Simulation summary

crystal; system; functional; remark; result
otherwise H-covered Si(110); band of the bend of SiH bonded to three Si (4 modes per cell) beside the reacting site before the step Ga(CH3)3(g) → Ga(CH3)2* + CH3* (at two bonded surface atoms (bare Si and bare Si)), 1.3 nm² cell; rev-vdW-DF2; not checked against measurements; IR band intensity per simulation cell (electric field along the surface normal) 1.9 km/mol
β-Si3N4(0001) with 6.0 NH2 and 6.0 NH per nm²; band of the antisymmetric N-H stretch of hydrogen-bonded NH2 bonded to Si (one mode per cell) at the reacting site after the step N-H* + Ru(EtCp)(dmpd) → N-Ru(EtCp)* + Hdmpd (dmpd = 2,4-dimethylpentadienyl), 1.5 nm² cell; GGA-PBEsol; "not checked against measurements; the product may have lower forms; rough, from few k-points"; infrared intensity per cell, sum of the two in-plane polarizations 610 km/mol
α-cristobalite SiO₂(101) slab bearing 4.9 single silanols (≡Si-OH) per square nanometer of surface; "band of the rock of OH2 bonded to La (mixed with the wag of OH2 bonded to La; one mode per cell) at the reacting site after the step La-O-H* + Hf(NMe2)4 → La-O-Hf(NMe2)3* + HNMe2 (earlier: LaCp3 binds at O-H and loses Cp as CpH, then H2O replaces the grafted group's Cp with OH, releasing CpH (twice)), A_cell = 1.6 nm²"; r2SCAN+rVV10; "not checked against measurements; other bonds also changed, which the equation doesn't show; the product may have lower forms"; IR band intensity per simulation cell (electric field along the surface normal) 96 km/mol
Mo(110), with half a layer of O in threefold hollows (2×1); "band of the bend of SH bonded to three Mo (the higher in wavenumber of 2 such; one mode per cell) at the reacting site after the step H2S → SH* + H* (H2S dissociates at a bond to H), 1.1 nm² cell"; r2SCAN+rVV10; "not checked against measurements; the product may have lower forms"; IR band intensity per simulation cell (electric field along the surface normal) 7.8 km/mol